Simulation summary

ZnIn2 (Fm-3m), neutral Zn-on-In antisite, 24-atom cell by r2SCAN+rVV10 (remark: doubtful) -> electronic DOS in a window of about ±0.4 eV centered on the Fermi energy 0.322 states/eV per atom
Ca2N (R-3m, rhombohedral), neutral point defect v_N, simulation box of 36 atoms by SOGGA -> electronic DOS in a window of about ±0.4 eV centered on the Fermi energy 0.364 states/eV per atom
Hf2RuZn (P4/mmm, tetragonal), neutral point defect v_Ru, simulation box of 32 atoms by GAM -> electronic DOS in a window of about ±0.4 eV centered on the Fermi energy 0.493 states/eV per atom
A15 Mo3Si (Pm-3n, cubic), point defect Nb_Si, with 25% niobium by SCAN+rVV10 -> electronic DOS in a window of about ±0.4 eV centered on the Fermi energy 0.520 states/eV per atom
Au2Cu2Sn3Bi (P3m1), neutral C interstitial, 32-atom cell by r²SCAN -> electronic DOS in a window of about ±0.4 eV centered on the Fermi energy 0.379 states/eV per atom
Co2Hf3Si4 (C2/m, monoclinic), neutral point defect v_Co, simulation box of 27 atoms by OFR2 -> electronic DOS in a window of about ±0.4 eV centered on the Fermi energy 0.519 states/eV per atom
TaSn2SSe5 (P3m1, trigonal) by TASK -> electronic DOS in a window of about ±0.4 eV centered on the Fermi energy 0.222 states/eV per atom
Lu4Ru7Ge6 (Im-3m, cubic) by r2SCAN+SOC -> electronic DOS in a window of about ±0.4 eV centered on the Fermi energy 0.714 states/eV per atom